DFT results

* HfMn2Pd9 (space group P4/mmm): r2SCAN meta-GGA density of states at the Fermi level with spin-orbit coupling 0.58 per eV per atom
* beta-LiAlH₄: r²SCAN+rVV10 energy separation ΔE to the next valence band 0.25 eV
* Ta₃V₄Sn (space group No. 123): r2SCAN meta-GGA Ta–V nearest-neighbor distance 2.72 Å, V–Sn nearest-neighbor distance 2.81 Å
* TiCu₆Be₆ (space group No. 71): r2SCAN meta-GGA spectral extent of optical hyperbolicity 0.00 eV, mean imaginary dielectric constant ε₂ due to interband transitions at wavelengths of 800 to 2500 nm 51
* TlCa₂ScBr₈ (space group No. 10): r²SCAN+rVV10 Sc–Br nearest-neighbor distance 2.62 Å, Ca–Br nearest-neighbor distance 2.84 Å, Tl–Br nearest-neighbor distance 3.10 Å
* Ca3AsN (space group Pnma): r²SCAN + SOC Δ_SO 0.10 eV, VB spin splitting 0.00 meV, spin-splitting parameter α of the valence band 0.00 eV Å, spin splitting Δ_CB 0.00 meV, CB spin-splitting coefficient α 0.00 eV Å
* LuTiF₆ (space group No. 71): r²SCAN+U hole effective mass along the c axis 10 mₑ, hole effective mass along a 18 mₑ, hole effective mass along the b axis 21 mₑ
* CoZn6 (space group Cmmm): r2SCAN meta-GGA d ln M/d ln V 2.44, bulk modulus B 97.7 GPa
* Eu₇Au₃ (space group No. 186): r2SCAN meta-GGA Eu-5d N(E_F) per eV per Eu atom 0.99, Eu-4f N(E_F) per eV per Eu atom 0.30, Au-5d N(E_F) per eV per Au atom 0.062
* Ra(NH₃)₂(BH₄)₂ (space group No. 30): r²SCAN+rVV10 ⟨q_Bader⟩(Ra) 1.65 e, ⟨q_Bader⟩(B) 1.77 e, ⟨q_Bader⟩(N) -1.19 e, ⟨q_Bader⟩(H) -0.20 e
* Rh₅Ga₂As (space group No. 55): r2SCAN meta-GGA mean Bader basin volume V_Bader of Rh 15.4 Å3, mean Bader basin volume V_Bader of Ga 10.9 Å3, mean Bader basin volume V_Bader of As 12.8 Å3
* Ti₅Pt₆Zn (space group No. 71): r2SCAN meta-GGA volume 15.2 A^3/atom
* NaHg₂AcF₈ (space group No. 10): r2SCAN meta-GGA calculated smallest direct band-gap energy E_g,dir 3.02 eV, calculated band gap in the presence of spin-orbit coupling 2.72 eV
* LiCu₂TaSe₄ (space group No. 111): r²SCAN+rVV10 shifted to the HSE06 gap real part of the refractive index at 589 nm with the electric field perpendicular to c 2.70, refractive index for 589 nm light polarised parallel to the c-axis 2.45
* C16H12N4O2S (space group P-1): r²SCAN+rVV10 conduction-band effective mass 3.60 mₑ
* MoGa₁₂Al₆ (space group No. 148): r2SCAN meta-GGA C_abs/V of a small sphere in water (400–700 nm) 7.9 μm²/μm³, C_abs/V of a small sphere in water (700–1350 nm) 2.6 μm²/μm³
* SrCaAgSi₃ (space group No. 69): r2SCAN meta-GGA interband part of Im ε(ω) at a photon energy of 0.5 eV 11, interband part of Im ε(ω) at a photon energy of 0.75 eV 16, interband part of Im ε(ω) at a photon energy of 1 eV 17, interband part of Im ε(ω) at a photon energy of 1.25 eV 10, interband part of Im ε(ω) at a photon energy of 1.5 eV 7.9, interband part of Im ε(ω) at a photon energy of 2 eV 12
* Hf2ZrIr2In3 (space group Amm2): r2SCAN meta-GGA (remark: metallic, and in good metals electrons carry most of the heat) ratio of bulk to shear moduli (K/G) 2.24, longitudinal sound velocity 4.27 km/s, speed of sound (transverse waves) 2.26 km/s, mean sound speed 2.52 km/s, T_Debye 278 K, theoretical minimum κ_L 0.67 W/m·K
* Y₂IrGa₂ (space group No. 12): r2SCAN meta-GGA DOS at the Fermi level 0.48 per eV per atom
* La₂Si₃O₉ (space group No. 12): r2SCAN meta-GGA hole effective mass along the b axis 2.2 mₑ, hole effective mass along a 4.6 mₑ
* C7H5CuN3O2 (space group Pnma): r²SCAN+rVV10 copper electric field gradient (V_zz) -7.08 ×10²¹ V/m², Cu-site field-gradient asymmetry parameter 0.37, magnitude of the Cu quadrupole coupling constant 37.7 MHz, highest-frequency Cu NQR line 19.3 MHz, oxygen electric field gradient (V_zz) 11.1 ×10²¹ V/m², O-site field-gradient asymmetry parameter 0.97
* CsTlCu₂Se₂ (space group No. 63): r²SCAN+rVV10 5p-projected electron count per Cs site in the occupied bands 5.9, occupied Cs 5p band centre relative to the VBM -8.41 eV, 6s-projected electron count per Tl site in the occupied bands 1.9, occupied Tl 6s band centre relative to the VBM -5.05 eV, 6p-projected electron count per Tl site in the occupied bands 1.2, 3d-projected electron count per Cu site in the occupied bands 9.7
* Ca₂Cu₃O₄Br₂ (space group No. 139): r2SCAN meta-GGA heat of formation -1.63 eV/atom
* Ca₃Mn₂O₆ (space group No. 139): r²SCAN+U basal-plane hole effective mass 7.5 mₑ, hole effective mass along the c axis 1.1 mₑ
* SrCa2Ga3 (space group Cmmm): r2SCAN meta-GGA interband part of Im ε(ω) at a photon energy of 0.5 eV 17, interband part of Im ε(ω) at a photon energy of 0.75 eV 15, interband part of Im ε(ω) at a photon energy of 1 eV 15, interband part of Im ε(ω) at a photon energy of 1.25 eV 20, interband part of Im ε(ω) at a photon energy of 1.5 eV 20, interband part of Im ε(ω) at a photon energy of 2 eV 10
* Hf2ZrZn3 (space group P4/mmm): r2SCAN meta-GGA bulk elastic modulus 122 GPa
* Ta₅RhIr₄ (space group No. 123): r2SCAN meta-GGA mean imaginary dielectric constant ε₂ due to interband transitions at wavelengths of 800 to 2500 nm 14
* Zr₄InSn (space group No. 124): r2SCAN meta-GGA zirconium electric field gradient (V_zz) 5.01 ×10²¹ V/m², Zr-site field-gradient asymmetry parameter 0.59, magnitude of the Zr quadrupole coupling constant 21.3 MHz, highest-frequency Zr NQR line 6.03 MHz, indium electric field gradient (V_zz) 10.6 ×10²¹ V/m², In-site field-gradient asymmetry parameter 0.00
* Sr2PdAl3 (space group R-3m): r2SCAN meta-GGA C_abs/V of a small sphere in water (400–700 nm) 28 μm²/μm³, C_abs/V of a small sphere in water (700–1350 nm) 4.8 μm²/μm³
* SrPd5Sn2 (space group Immm): r2SCAN meta-GGA Re ε_r at 633 nm wavelength -7.6, ε_2 at 633 nm 18
* Ti12CoZn3 (space group P4/mmm): r2SCAN meta-GGA μ_0M 0.072 T, spin polarization of the density of states at the Fermi level 5 %
* TaNi₆Zn (space group No. 123): r2SCAN meta-GGA interband part of Im ε(ω) at a photon energy of 3 eV 17, interband part of Im ε(ω) at a photon energy of 5 eV 8.2